Calculated properties

AlCNbW (P-3m1, no. 164), mercury dopant on an aluminum site, substituted fraction x = 1/8 | r²SCAN | lattice constant a 3.063 Å | unit-cell parameter c 13.79 Å | mean dopant-site bond length (CN = 12) 2.974 Å | lattice volume change on a per-atom basis 1.126 %